Computed values

formula	space group	system	functional	specific surface energy [J/m2]
γ-Ca2SiO4	Pnma	(011) surface	r²SCAN	1.22
Er4AgAl12 (110)	Im-3m	-	r²SCAN	1.31